Simulation summary

NiAs-type SeTi, Cr_{Ti} center, sublattice concentration 1/18; r²SCAN (remark: doubtful: the cells may be in different spin or electronic states, so their differences needn't come from the stated change); density of states within about 0.4 eV of the Fermi level: 0.701 states/eV per atom
AlCrSe3 (space group Cmc21), Cr_{i}⁰ center, supercell of 30 atoms; HSE06 (remark: doubtful); calculated widest gap near the Fermi level: 0.603 eV
InPt5 (space group Cmmm); r2SCAN+D3(BJ)+SOC (remark: doubtful: it includes the strain energy of another functional's geometry); formation energy: -0.3 eV per atom
F6Li2Te (space group P-31m); PET-MAD-S 1.6 (machine-learned potential); shear modulus (Hill average): 34.91 GPa; Young's modulus (Hill average): 87.37 GPa; elastic constant C11: 96.18 GPa; elastic constant C12: 32.91 GPa; elastic constant C13: 42.72 GPa; elastic constant C33: 98.90 GPa
IrCo5Al6 (space group Cmmm), (010) surface, 12.1 Å film; r²SCAN; mean distance to the nearest neighbour: 2.428 Å; distance between the film's outermost nuclei: 10.36 Å; shortest distance between two atoms: 2.364 Å
Cu2O2Sr (space group Fddd), Se_{Cu} center, sublattice concentration 1/12; WC; net spin moment of the cell: 0.934 μB; largest spin moment on one atom: 0.307 μB
Cd2SeTe (space group Pmm2); HSE06; calculated widest gap near the Fermi level: 1.307 eV; calculated gap between filled and empty levels: 1.307 eV
BiSc5Se4 (space group Immm), V_{Sc}⁰ center (site 2 of 3), supercell of 30 atoms; HSE06; density of states within about 0.4 eV of the Fermi level: 0.400 states/eV per atom
Ti4TaRu3Al2 (space group P4mm), (110) surface, 4.3 Å film; BEEF-vdW; work function: 4.4 eV
Au5GeZn4(101) surface (space group P4/mmm), slab thickness = 12.5 Å; HSE06 (remark: doubtful: it includes the strain energy of another functional's geometry); surface energy: 0.9 J/m²
AgIn2SbTe2 (space group Cmc21), (100) surface, 13.7 Å film; HSE06; surface energy: 0.2 J/m²
GaIn5Se5Te, free-standing 2D crystal; LDA (remark: doubtful); ionization energy: 5.9 eV
Y2LuScS6 (space group C2/m); PET-OMat-S (machine-learned potential); bulk modulus: 75 GPa
GaPSe2Te2 (space group P1); HSE06 (remark: doubtful); hole mass (harmonic mean over directions): 0.493 m_e
MgPb3S3Se (space group P1), V_{Pb}⁰ center (site 1 of 3), 32-atom host supercell, chemical potentials taken from the elemental phases; PBEsol; formation energy: 2.1 eV
InS2Sb3Te4 (space group P1), free-standing 2D crystal, 1-layer slab; r2SCAN+D3(BJ); formation energy: -0.2 eV per atom